Compound; Symmetry; System; Method; Remark; Result
gas-phase dissociative electron attachment e⁻ + dmamp → (CH3)2NCH2C(O)CH3 + CH3⁻; -; parent molecule: 1-dimethylamino-2-methyl-2-propoxyl radical; CCSD(T)//ωB97X-D3(BJ); not checked against measurements; 0 K thermochemical threshold energy 0.05 eV
iodine transfer from adsorbed SiBrI3 to the Si-terminated TiSi(210) surface (b < c < a setting) to form adsorbed SiBrI2; -; -; harmonic transition-state theory on rev-vdW-DF2; "this method missed its lab check on barriers; it probably has a faster way to split; further bonds break past the saddle"; "log10 of the reverse reaction rate per site in s⁻¹ at unit coverages and 300 °C 3.8; base-10 logarithm of the reactive sticking coefficient at 300 °C 0.0"
Si at the Σ5 (001) twist GB in fcc Cu; -; solute at the most compressed Cu site of the GB, 1 atom per 0.64 nm²; r²SCAN; this method missed its lab check; segregation energy relative to a substitutional site in bulk Cu (negative = favorable segregation) 0.01 eV
RuCl(CO)2 adsorbate on Ru/Si-terminated RuSi(110) in the CsCl structure; -; -; optB88-vdW//rev-vdW-DF2; the same calculation in rev-vdW-DF2 missed its lab check; formation energy referenced to solid Ru and gas-phase CH4, H2O, HCl and H2 1.81 eV
isolated system of one neutral molybdenum atom and one neutral ruthenium atom; -; collision: head-on, energy: CM frame, electronic state: lowest found; scalar-relativistic ωB97M-V; not checked against measurements; "distance of closest approach r0 at E = 1 eV 1.652 Å; distance of closest approach r0 at E = 3 eV 1.598 Å; distance of closest approach r0 at E = 10 eV 1.483 Å; distance of closest approach r0 at E = 30 eV 1.326 Å; distance of closest approach r0 at E = 100 eV 1.111 Å; distance of closest approach r0 at E = 300 eV 0.903 Å"
β-trisilicon tetranitride; P63/m, No. 176; C-H pair (C_Si–H_i), charge 0, spin 1/2, about Cs symmetry, nucleus: N with 1 C at 1.44 Å and 2 Si at 1.77 Å, 1.44 Å from the atom with the most spin; r2SCAN on HSE06 geometries; "this charge is never the stable one; the sign means little, as η is near 1"; ¹⁴N nuclear quadrupole coupling constant 3.05 MHz
wurtzite ZnO with Mg on 75% of the cation sites; -; stress-free, one quasi-random Mg36Zn12O48 cell, single domain; HSE; not checked against measurements; "stress-form piezoelectric constant (e33) 1.60 C/m²; stress-form piezoelectric constant (e31) -0.63 C/m²; stress-form piezoelectric constant (e15) -0.40 C/m²; e31,eff of a substrate-clamped thin film -1.59 C/m²"
polar orthorhombic (Pca21) Hf0.5Zr0.5O2 with Ti on 25% of the cation sites; -; stress-free, one quasi-random Hf12Zr12Ti8O64 cell, uniform polarization reversal through the tetragonal structure; r2SCAN+rVV10; the tetragonal structure is no minimum here, so the path may pass by others; "mean anion displacement between the two polarization states, relative to the cations 0.473 Å; effective charge of an anion over its travel -1.94 e"